Computed values

| Formula | Case | Functional | Hirshfeld charge on the La atom [e] | Hirshfeld charge on the amido ligand [e] | Hirshfeld charge on each dimethylamido ligand [e] | Hirshfeld spin population on the La atom | Hirshfeld spin population on the amido ligand | Hirshfeld spin population on each dimethylamido ligand |
|---|---|---|---|---|---|---|---|---|
| gaseous La(NH2)(NMe2)2⁻ | doublet, anion of: amidobis(dimethylamido)lanthanum | ωB97X-D3(BJ) | 0.20 | -0.38 | -0.41 | 0.90 | 0.02 | 0.04 |